Calculations on Bi on Si's site next to a vacancy of Si in diamond cubic Si (Fd-3m) (charge +1, spin 1, about Cs symmetry) with r2SCAN on HSE06 geometries (remark: such values missed their lab check; the ground state is unsure; not corrected for spin contamination; values under 150 MHz may be the supercell's) yield a spin-spin contribution to the zero-field splitting D of -475 MHz and a magnitude of the zero-field splitting parameter E (spin-spin contribution only) of 29 MHz.